Computed values

Q: What does HSE06 + spin-orbit coupling give for In0.4375Ga0.5625As0.125P0.875/In0.4375Al0.5625P on In0.375Al0.625As(110)?
A: The CBO (In0.4375Al0.5625P relative to In0.4375Ga0.5625As0.125P0.875) is 0.388 eV, the VBO (In0.4375Ga0.5625As0.125P0.875 relative to In0.4375Al0.5625P) is 0.335 eV, the calculated band gap E_g of In0.4375Ga0.5625As0.125P0.875 is 1.27 eV and the calculated band gap E_g of In0.4375Al0.5625P is 2.00 eV.

Q: What does r²SCAN+rVV10 give for I-42d MgGeAs2(100) on R-3m CuAlO2(01-12)?
A: The work of separation per unit area is 0.789 J m-2, the shortest nearest-neighbour distance across the interface is 1.89 Å and the dipole potential step across the interface is 0.126 eV.

Task: estimate the r²SCAN+rVV10 with HSE06 band edges result for trigonal Sc2C (0001) deposited on rhombohedral CuInO2 (11-20), coincidence cell 2 (remark: this method failed a lab check: a barrier's change between two metals on one substrate).
Answer: n-type SBH 0.121 eV and p-type SBH 1.57 eV

Task: estimate the r²SCAN+rVV10 result for MgNi2SbO6 (R3).
Answer: largest site-resolved magnetic moment 1.51 Bohr magnetons, saturation magnetic polarisation J_s 0.00 T and energetic preference for ferromagnetism over the lowest-lying alternative ordering -8 meV per magnetic atom

Q: What does r²SCAN+rVV10 give for Fm-3m ZrN(100) on R32 Ni3S2(10-11)?
A: The work of separation per unit area is 2.03 J m-2, the shortest nearest-neighbour distance across the interface is 1.95 Å and the ΔΦ (ZrN relative to Ni3S2) is -2.61 eV.

Task: estimate the r²SCAN+rVV10 with HSE06 band edges result for the orthorhombic ScAlN2 (100) [wurtzite (11-20)]/monoclinic Ba2Bi2O5 (100) heterojunction.
Answer: VBO (ScAlN2 relative to Ba2Bi2O5) -0.555 eV and CBO (ScAlN2 relative to Ba2Bi2O5) 0.926 eV

Q: What does r²SCAN+rVV10 with HSE06 band edges give for the tetragonal AlInP2 (100) [zincblende (110)]/cubic SrTiO3 (110) heterojunction?
A: The VBO (AlInP2 relative to SrTiO3) is 3.14 eV and the CBO (AlInP2 relative to SrTiO3) is 1.99 eV.

Task: estimate the r²SCAN+rVV10 with HSE06 band edges result for P63/mmc AuSn(10-10) on I-42d ZnSnP2(101) (remark: this method failed a lab check: a barrier's change between two metals on one substrate).
Answer: n-type SBH 0.910 eV and p-type SBH 0.807 eV

Q: What does HSE06 + spin-orbit coupling give for the interface of Si0.375Ge0.5Sn0.125 with Ge0.625Si0.375 on Ge(001)?
A: The CBO (Ge0.625Si0.375 relative to Si0.375Ge0.5Sn0.125) is -0.194 eV, the VBO (Si0.375Ge0.5Sn0.125 relative to Ge0.625Si0.375) is 0.106 eV, the calculated band gap E_g of Si0.375Ge0.5Sn0.125 is 0.807 eV and the calculated band gap E_g of Ge0.625Si0.375 is 0.719 eV.

Q: What does HSE06 + spin-orbit coupling give for the interface of Ga0.3125In0.6875As with In0.375Al0.375Ga0.25As on In0.5Al0.5As(001)?
A: The CBO (In0.375Al0.375Ga0.25As relative to Ga0.3125In0.6875As) is 0.498 eV, the VBO (Ga0.3125In0.6875As relative to In0.375Al0.375Ga0.25As) is 0.215 eV, the calculated band gap E_g of Ga0.3125In0.6875As is 0.479 eV and the calculated band gap E_g of In0.375Al0.375Ga0.25As is 1.19 eV.

Task: estimate the r²SCAN+rVV10 result for Pm-3m MgPd(110) on C2/c SrSiO3(11-1).
Answer: shortest nearest-neighbour distance across the interface 1.94 Å and dipole potential step across the interface 1.09 eV

Q: What does r²SCAN+rVV10 give for monoclinic BiVO4 (010) on SiO2 (001) (P41212)?
A: The shortest nearest-neighbour distance across the interface is 1.65 Å and the dipole potential step across the interface is -1.57 eV.